Computed values

When SrScS2F in P4/mmm is calculated with hybrid DFT (HSE06), the electronic permittivity is 4.86, the refractive index is 2.21, the birefringence is 0.370, the reflectance below the gap is 0.141 and the electronic polarisability is 13.9 Å³ per formula unit.
We ran hybrid DFT (HSE06) on Cu3PSe2S2 in Pmn21 and found that its electronic permittivity is 7.97, its refractive index is 2.82, its birefringence is 0.134, its reflectance below the gap is 0.227 and its electronic polarisability is 25.0 Å³ per formula unit.
We ran hybrid DFT (HSE06) on AgHf2P3O12 in R-3c, no. 167 and found that its electronic permittivity is 2.81, its refractive index is 1.68, its birefringence is 0.031, its reflectance below the gap is 0.064 and its electronic polarisability is 23.0 Å³ per formula unit.
When silicon monoselenide in Cmc21, no. 36 is calculated with r2SCAN and r2SCAN+rVV10, the electronic permittivity is 7.65, the ionic permittivity is 2.81, the refractive index is 2.77, the birefringence is 0.534, the reflectance below the gap is 0.220 and the electronic polarisability is 8.03 Å³ per formula unit.